With GGA-PBEsol, we obtain for Zn2SeTe (Pmn21) a mean electron effective mass of 0.08 m_e.
Calculations on BaHfAs2O8 (No. 12) with r2SCAN+D3(BJ)-ATM (remark: doubtful) yield a mean electron effective mass of 0.50 m_e.
With r2SCAN+D3(BJ)-ATM, we obtain for SrBi2ZrO6 (No. 146) a mean electron effective mass of 1.11 m_e.
Calculations on AuAsS2 (P-1) with r²SCAN yield a mean electron effective mass of 0.42 m_e.